DFT results

tetragonal Al₄PNSb₂ (P4̄m2, no. 115) / DFT (LDA) / c33: 99.27 GPa / c44: 45.75 GPa / Poisson's ratio (Voigt–Reuss–Hill average): 0.304 / longitudinal sound speed in the polycrystalline material: 5.548 km s⁻¹ / shear sound speed (polycrystalline): 2.946 km s⁻¹ / θD from elastic constants: 359.3 K
rhombohedral BaCuGe₂ (barium copper germanide) (R3̄m, no. 166), in the BaPdGe₂ lattice / DFT-PBEsol / ρ × λ parallel to the c axis: 23.99 10⁻¹⁶ Ω m²
rhombohedral La₂BiAs (lanthanum bismuth arsenide) (R3̄m, no. 166) / PET-OMAD-S (machine-learned potential) / ΔHf: -1.13 eV per atom
In3Al3P5Bi (P3m1) / r2SCAN+rVV10 / near-Fermi-level density of states (DOS, window half-width ≈ 0.4 eV): 0.130 states/eV per atom
Zr₂GaC MAX phase / DFT-PBEsol / bulk modulus B: 138 GPa
orthorhombic Pb₂MgSSe₂ (Imm2, no. 44), -0.75% uniaxial strain parallel to [100] / hybrid DFT (HSE06) / theoretical bandgap: 0.92 eV
rhombohedral Na₃WO₃F₃ (R3, no. 146), +2.4% uniaxial strain parallel to [0001] / DFT (LDA) / volume per atom: 12.7 A^3/atom
tetragonal LaPdSi (lanthanum palladium silicide) (I4₁md, no. 109) / MS1 / near-Fermi-level density of states (DOS, window half-width ≈ 0.2 eV): 0.584 states/eV per atom
Sr2CuO4 (I4/mmm), at 4 GPa / DFT (r2SCAN) / theoretical bandgap: 0.00 eV
hexagonal Nb₄ZnSiC₂ (P6̄m2, no. 187), in the Nb₄ZnAlC₂ lattice / DFT-PBEsol / near-Fermi-level density of states (DOS, window half-width ≈ 0.2 eV): 0.520 states/eV per atom
orthorhombic Ba-Cd-Pt-In compound BaCdPt₂In (F222, no. 22) / DFT-PBEsol / near-Fermi-level density of states (DOS, window half-width ≈ 0.4 eV): 0.486 states/eV per atom / maximum zone-centre vibrational frequency of the computational cell: 165.5 1/cm
rhombohedral ordered HgS₀.₂Se₀.₂Te₀.₆ (R3m, no. 160), uniaxial strain ∥ [0001]: +2%, transverse dimensions constant / SevenNet-l3i5 (machine-learned potential) / minimum optical phonon frequency ω_min at the Γ point (imaginary modes negative): 14.84 1/cm
MgCd2Zn2Se5 (R3m) / PET-MAD-S 1.6 (machine-learned potential) / c44: 16.67 GPa / Poisson's ratio (Voigt–Reuss–Hill average): 0.330 / longitudinal sound speed in the polycrystalline material: 3.973 km s⁻¹ / shear sound speed (polycrystalline): 2.002 km s⁻¹ / θD from elastic constants: 226.2 K
ZrMoRu (I4mm), on the lattice of ZrTaRu / DFT-PBEsol / ρλ perpendicular to the c-axis: 8.233 10⁻¹⁶ Ω m² / ρ × λ parallel to the c axis: 10.94 10⁻¹⁶ Ω m²
hexagonal ScInS₂ (scandium indium sulfide) (P6₃/mmc, no. 194) / DFT (LDA) (remark: doubtful: it includes the strain energy of another functional's geometry) / ΔHf: -1.42 eV per atom
tetragonal Nb-Ru-Pt-Al compound NbRuPtAl (I4̄m2, no. 119) / DFT-PBEsol / volume per atom: 14.9 A^3/atom